First-principles data

[AM05] AlSc3O6 (space group R3), +1.5% uniaxial strain along [0001]: effective mass of electrons = 2.34 mₑ
[r²SCAN+rVV10] alpha-quartz SiO2 (space group P3121), -1.5% biaxial strain in the (0001) plane: effective mass of electrons = 0.48 mₑ [measured: SiO2 (amorphous): electron mass 0.5 m_e (film, tunnelling effective mass, thermally grown thin oxide, Fowler-Nordheim tunnelling)]